Compound	Case	Theory	Remark	Lower limit of log10 of the uptake rate on Cu(111) over that on HfO2 (150 °C)	Lower limit of log10 of the uptake rate on Cu(111) over that on HfO2 (250 °C)	Lower limit of log10 of the uptake rate on Cu(111) over that on HfO2 (350 °C)	Upper limit of log10 of the uptake rate on Cu(111) over that on HfO2 (150 °C)	Upper limit of log10 of the uptake rate on Cu(111) over that on HfO2 (250 °C)	Upper limit of log10 of the uptake rate on Cu(111) over that on HfO2 (350 °C)
bare Cu(111) as against amorphous HfO2 with 6.7 × 10¹⁴ OH/cm²	initial uptake of HfCl4 after the inhibitor diethyl sulfide (100 Pa; a layer with a one-molecule gap in each cell wherever it stays), P_prec = 10 Pa	transition-state theory on rev-vdW-DF2//r2SCAN+rVV10 (no better than guessing on published processes)	this method missed its lab check on sticking probabilities; first steps on ideal surfaces, not a film's selectivity; one patch of a glass that a learned potential made; the limits are for a further step that takes 1 s or no time; this approach missed its lab check on selectivity; uptake on Cu(111) is rough; uptake on HfO2 may be too high	-8.8	-10.2	-11.1	0.0	0.0	-0.1